DFT results

gaseous TaF4Cl was studied in PBE0-D3(BJ), where its shortest Ta-F distance (centre to ligand) equals 1.840 Å, its longest Ta-F distance (centre to ligand) equals 1.872 Å, its Ta-Cl distance (centre to ligand) equals 2.261 Å, its intrinsic atomic orbital charge on the central Ta equals 2.07 e and its Bader charge on the central Ta equals 3.12 e.

Within ωB97X-D3(BJ), gaseous TaF5(PMe3)⁻ (doublet, anion of: pentafluoro(trimethylphosphine)tantalum) is found to have a shortest Ta-F distance (center to ligand) of 1.933 Å, a longest Ta-F distance (center to ligand) of 2.001 Å, a Ta-P distance of 2.563 Å, a smallest F-Ta-F angle of 88 degrees, a largest F-Ta-F angle of 177 degrees and a smallest F-Ta-P angle of 77 degrees.

Within PBE0-D3(BJ), gaseous TaF5(AsH3) is found to have a shortest Ta-F distance (centre to ligand) of 1.841 Å, a longest Ta-F distance (centre to ligand) of 1.876 Å, a Ta-As distance (centre to ligand) of 2.898 Å, an intrinsic atomic orbital charge on the central Ta of 2.15 e and a Bader charge on the central Ta of 3.21 e.

gaseous TaF5(NMe3)⁻ (doublet, anion of: pentafluoro(trimethylamine)tantalum) was studied in ωB97X-D3(BJ), where its shortest Ta-F distance (center to ligand) equals 1.935 Å, its longest Ta-F distance (center to ligand) equals 2.015 Å, its Ta-N distance equals 2.395 Å, its smallest F-Ta-F angle equals 89 degrees, its largest F-Ta-F angle equals 176 degrees and its smallest F-Ta-N angle equals 79 degrees.

gaseous TaF4(SH) was studied in PBE0-D3(BJ), where its shortest Ta-F distance (centre to ligand) equals 1.845 Å, its longest Ta-F distance (centre to ligand) equals 1.874 Å, its Ta-S distance (centre to ligand) equals 2.363 Å, its intrinsic atomic orbital charge on the central Ta equals 2.02 e and its Bader charge on the central Ta equals 3.04 e.

gaseous TaF4(NEtMe) was studied in PBE0-D3(BJ), where its shortest Ta-F distance (centre to ligand) equals 1.869 Å, its longest Ta-F distance (centre to ligand) equals 1.888 Å, its Ta-N distance (centre to ligand) equals 1.919 Å, its intrinsic atomic orbital charge on the central Ta equals 2.08 e and its Bader charge on the central Ta equals 3.10 e.

gaseous TaF5 was studied in PBE0-D3(BJ), where its shortest Ta-F distance (centre to ligand) equals 1.839 Å, its longest Ta-F distance (centre to ligand) equals 1.873 Å, its intrinsic atomic orbital charge on the central Ta equals 2.27 e and its Bader charge on the central Ta equals 3.25 e.

gaseous TaF5(NH3) (name: amminepentafluorotantalum) was studied in ωB97X-D3(BJ), where its shortest Ta-F distance (center to ligand) equals 1.859 Å, its longest Ta-F distance (center to ligand) equals 1.890 Å, its Ta-N distance equals 2.312 Å, its smallest F-Ta-F angle equals 89 degrees, its largest F-Ta-F angle equals 162 degrees and its smallest F-Ta-N angle equals 81 degrees.

Within ωB97X-D3(BJ), gaseous TaF5(CO) (name: carbonylpentafluorotantalum) is found to have a shortest Ta-F distance (center to ligand) of 1.843 Å, a longest Ta-F distance (center to ligand) of 1.881 Å, a Ta-C distance of 2.516 Å, a smallest C-Ta-F angle of 79 degrees, a largest C-Ta-F angle of 180 degrees and a smallest F-Ta-F angle of 88 degrees.

Within PBE0-D3(BJ), gaseous TaF4(OiPr) is found to have a shortest Ta-F distance (centre to ligand) of 1.866 Å, a longest Ta-F distance (centre to ligand) of 1.885 Å, a Ta-O distance (centre to ligand) of 1.812 Å, an intrinsic atomic orbital charge on the central Ta of 2.15 e and a Bader charge on the central Ta of 3.19 e.